First-principles data

We ran B2GP-PLYP-D3(BJ)//ωB97X-D3(BJ) on the NiPr₂⁻ + Si₂H₅ channel of dissociative attachment to Si₂H₅(NiPr₂) in the gas phase (parent molecule: (diisopropylamino)disilane) (remark: not checked against measurements) and found that its minimum energy thermochemically required for the reaction at 0 K is 2.88 eV.